First-principles data

Q: What does Stillinger-Weber (force field) give for Zn$_{2}$HgCd$_{2}$S$_{5}$ in Cm, No. 8 (remark: without LO-TO splitting)?
A: The highest-frequency Γ mode without LO–TO splitting is 450 1/cm.